First-principles data

Within DFT (r2SCAN), Zn substituting for Ga (next to 1 As and 3 P) in In4Ga2P3As3 (Pm) (1 in 4) is found to have a substitution energy of 0.7 eV.